Calculated properties

At the r²SCAN level, S_As substitutional defect in the As core of a 60° full dislocation in AsGa (F-43m) (Burgers vector 1/2⟨110⟩, line along ⟨110⟩, glide plane (111), core structure: glide set, with a 5/7 ring and a single period, one defect per 16.0 Å of line) (remark: this method missed its lab check in Si; includes the potential of a charged line, which depends on the cell) shows a dislocation binding energy for a Fermi level 0.16 eV above the valence band maximum, positive if attractive of 0.58 eV and a dislocation binding energy for a Fermi level 0.72 eV above the valence band maximum, positive if attractive of 0.59 eV.
At the r²SCAN level, iron interstitial at the extrinsic Frank partial in Si (Fd-3m) (Burgers vector 1/3⟨111⟩, line along ⟨110⟩, fault plane (111), core structure: 5/7 ring, with every atom fourfold, one defect per 15.4 Å of line) (remark: this method missed its lab check; an electronic state is unsure) shows a dislocation binding energy for a Fermi level 0.16 eV above the valence band maximum, positive if attractive of 0.62 eV and a dislocation binding energy for a Fermi level 0.42 eV above the valence band maximum, positive if attractive of 0.53 eV.
According to r2SCAN on PBEsol geometries, Si on Ta's site at the 1/2⟨111⟩ screw dislocation in Ta (Im-3m) (Burgers vector 1/2⟨111⟩, line along ⟨111⟩, one defect per 8.5 Å of line) (remark: this method missed its lab check) has a segregation energy to the dislocation, sign chosen so that positive means attraction of 0.52 eV.
At the GGA-PBEsol level, interstitial N atom at a prismatic edge dislocation with b = 1/3⟨11-20⟩ in Ru (P6_3/mmc) (b = 1/3⟨11-20⟩, line direction [0001], slip plane (1-100), one defect per 8.5 Å of dislocation line) (remark: the same calculation in r2SCAN missed its lab check in other metals) shows a segregation energy to the dislocation, sign chosen so that positive means attraction of 2.04 eV.
At the HSE06 on r2SCAN geometries level, C-site B at an a-type TED in CSi (P6_3mc) (4H crystal, dislocation running along [0001], b = 1/3⟨11-20⟩, plane of glide (1-100), energetically preferred core of those found, line coverage of one defect per 10.1 Å) (remark: the same calculation in r2SCAN missed its lab check in Si; may not be converged with the cell's size; a better reconstructed core would probably bind less) shows a dislocation binding energy for a Fermi level 0.97 eV above the valence band maximum, positive if attractive of 4.40 eV and a dislocation binding energy for a Fermi level 1.89 eV above the valence band maximum, positive if attractive of 3.10 eV.
According to RPBE on PBEsol geometries, substitutional V (Ir site) at the 1/2⟨110⟩ dislocation of edge character in Ir (Fm-3m) (slip vector 1/2⟨110⟩ on (111), line sense along ⟨112⟩, one defect per 9.4 Å of dislocation length) (remark: the same calculation in r2SCAN missed its lab check in other metals) has a segregation energy to the dislocation, sign chosen so that positive means attraction of 0.23 eV.
At the r2SCAN on PBEsol geometries level, P on Cu's site at the 1/2⟨110⟩ edge dislocation in Cu (Fm-3m) (Burgers vector 1/2⟨110⟩, line along ⟨112⟩, glide plane (111), one defect per 8.7 Å of line) (remark: this method missed its lab check) shows a segregation energy to the dislocation, sign chosen so that positive means attraction of 0.29 eV.
According to dielectric-dependent r2SCAN hybrid on r2SCAN geometries, Co_Ge at the 30° Shockley partial in Ge (Fd-3m) (Burgers vector 1/6⟨112⟩, line along ⟨110⟩, glide plane (111), core structure: glide set, with its core atoms paired along the line, one defect per 16.1 Å of line) (remark: the same calculation in r2SCAN missed its lab check in Si; an electronic state is unsure) has a dislocation binding energy with the Fermi level at the middle of the band gap, positive if attractive, defect charge -2 in the bulk and -1 at the dislocation core of 0.66 eV.
At the HSE06 on r2SCAN geometries level, F_i at a pure-edge threading dislocation with b = 1/3⟨11-20⟩ in GaN (P6_3mc) (Burgers vector 1/3⟨11-20⟩, line along [0001], glide plane (1-100), core structure: 5/7 ring, one defect per 10.4 Å of line) (remark: the same calculation in r2SCAN missed its lab check in Si) shows a binding energy to the dislocation, positive if they attract, Fermi level 51% of the way up the gap, charge +1 at the core and -1 in the bulk of 4.31 eV.
At the r2SCAN on PBEsol geometries level, substitutional V on the Mo site at the 1/2⟨111⟩ 71° mixed dislocation in Mo (Im-3m) (slip vector 1/2⟨111⟩ on (110), line sense along ⟨111⟩, one defect per 8.1 Å of dislocation length) (remark: this method missed its lab check in other metals) shows a segregation energy to the dislocation, sign chosen so that positive means attraction of 0.33 eV.
At the GGA-PBEsol level, Si on Ag's site at the 1/2⟨110⟩ edge dislocation in Ag (Fm-3m) (Burgers vector 1/2⟨110⟩, line along ⟨112⟩, glide plane (111), one defect per 9.9 Å of line) (remark: the same calculation in r2SCAN missed its lab check) shows a segregation energy to the dislocation, sign chosen so that positive means attraction of 0.24 eV.